At the DFT-r2SCAN level, monoclinic HfNiSi3 in P2/m, monoclinic (+1.6% biaxial strain in the (100) plane) shows a cell volume per atom of 15 Å^3/atom.

According to DFT-PBEsol, tetragonal Cd2GeSiN4 in I-42m, tetragonal (+1.5% biaxial strain in the (001) plane) has a cell volume per atom of 13 Å^3/atom.

At the rev-vdW-DF2 level, triclinic IBr3 in P-1, triclinic (at 2 GPa) shows a cell volume per atom of 30 Å^3/atom.

At the r2SCAN+D3(BJ) level, monoclinic Sn3Se3S2Te in Cm, monoclinic shows a cell volume per atom of 26 Å^3/atom.